DFT results

Crystal & Symmetry & Functional & Result \\
\hline
Zn₆AuIr₅ & Immm & DFT-r2SCAN & unscreened Drude plasma frequency ħω_p 5.61 eV; lowest of the three principal unscreened plasma energies 5.05 eV; lowest plasmon energy ħω_pl 19.75 eV; plasmonic quality factor −ε1/ε2 at 633 nm 0.08; solar energy absorption of an opaque layer 37 %; luminous transmittance of a 10 nm thick film 26 % \\
PdIrGe₂ & Pmc2₁ & DFT-r2SCAN & avg. Im ε_inter for λ from 800 to 2500 nm 23 \\
Al₂RaSe₄ & I422 & r2SCAN+rVV10 & m* of holes parallel to the (001) plane 2.5 m_0; effective mass of holes in the c direction 0.93 m_0 \\
PtLaBa₂O₆ & Fm-3m & DFT-r2SCAN & DOS at EF with SOC 0.44 per eV per atom \\
NbSeI & R3m & r2SCAN + SOC & spin magnetization μ₀M 0.07 T \\
CrMnKCl₅ & C2/c & r2SCAN+U+rVV10 shifted to the HSE06 gap & direct absorption onset at α = 1 μm⁻¹ 4.37 eV; calculated E_onset − Eg 1.28 eV; direct absorption onset at α = 10 μm⁻¹ 5.32 eV; α_dir(589 nm) 0.00 per μm; limiting efficiency of a 0.5-micrometre-thick solar cell based on the direct absorption spectrum 0.9 % \\
W₂AlNiO₈ & P1 & r2SCAN+U & magnitude of the Ni spin magnetic moment with spin-orbit coupling 1.65 μ_B \\
lithium tetrachlorogallate & P2₁/c & DFT-r2SCAN & band-gap shift per unit pressure -74.1 meV/GPa; calculated change in band gap per unit volumetric strain 0.68 eV; calculated derivative of the smallest direct gap with respect to ln V 0.68 eV; inverse volume compressibility 9.1 GPa \\